crystal; system; functional; remark; log10 of the uptake rate on Ru(0001) over that on AlN (150 °C); log10 of the uptake rate on Ru(0001) over that on AlN (250 °C); log10 of the uptake rate on Ru(0001) over that on AlN (350 °C)
pristine Ru(0001) vs. AlN(0001) (top Al layer capped with 75% NH2 and 25% NH3); "initial uptake of tricarbonyl(trimethylenemethane)ruthenium after the inhibitor acetic acid (100 Pa; a full layer wherever it stays), precursor supplied at 10 Pa"; transition-state theory on optB88-vdW//r2SCAN+rVV10 (no better than guessing on published processes); "r2SCAN+rVV10 missed its lab check on sticking probabilities; first steps on ideal surfaces, not a film's selectivity; this approach missed its lab check on selectivity; uptake on AlN may be too low; uptake on Ru(0001) is rough"; -9.7; -8.1; -7.0